Simulation summary

r2SCAN meta-GGA predicts that an O atom (bonded to 1 In, 1 Ga and 1 Zn; to 1 In, 1 Ga and 2 Zn without the defect; 3.47 Å from the defect) at an O vacancy holding one H (charge +1; as H on metal; the missing O was bonded to 1 In and 2 Zn; nearest metals Zn at 1.8 Å, In at 2.2 Å, Zn at 2.3 Å, In at 2.8 Å and Ga at 3.1 Å) in InGaZnO₄ (amorphous, quench rate = 270 K/ps) (remark: not checked against measurements; a learned potential made the glass; includes a lasting rearrangement of the glass; without the cell's charged background, about 0.2 eV higher per unit of positive charge; with the core hole its sign may differ) has an O 1s XPS binding energy shift (initial-state approximation) referenced to the mean of all O sites in the defect-free film of -0.03 eV and an O 1s binding energy shift in the initial-state approximation, relative to the same atom without the defect of 0.03 eV.